We ran r2SCAN on interstitial Ti in ZrC (Fm-3m) and found that its Ti Bader charge is 1.27 e, its atomic magnetic moment of titanium is 0 μB, its relaxation volume is 21.1 Å³, its minimum Ti-C distance is 2.01 Å and its minimum Ti-Zr distance is 2.43 Å.
When a Ti atom (in C6H18N3Ti; bonded to 3 N, and to O of the surface) of the adsorbed product of the step O-H* + Ti(NMe2)4 → O-Ti(NMe2)3* + HNMe2 on OH-terminated bixbyite Y₂O₃(111) with a bridging OH density of 3.1 nm⁻² (coverage 0.52 per nm²) is calculated with r²SCAN on r²SCAN+rVV10 geometries (remark: the product may have lower forms; less sure, as electrons probably drifted into a level that the hole pulls down), the Bader charge on Ti in the core-hole state, including the charge of the hole is 1.80 e and the number of electrons gained by the adsorbate on core-hole formation from Bader analysis, which overestimates the charge transfer is 0.43.
We ran r²SCAN on r²SCAN+rVV10 geometries on a surface Ti atom (bonded to 8 Si, and to Cl of the adsorbate; 0.1 Å above the adsorbate-free surface's top heavy atom; one of 3 alike) beside reacted InCl3 (split into In (on Si) and 3 × Cl (on Ti)) on clean C54-TiSi₂(001) (coverage 0.64 per nm²) (remark: the thin slab distorts; the surface is metastable, as it has a lower form; other products may be lower) and found that its ground-state partial charge on Ti from Bader analysis is 1.37 e and its Bader charge on Ti in the core-hole state, including the charge of the hole is 0.97 e.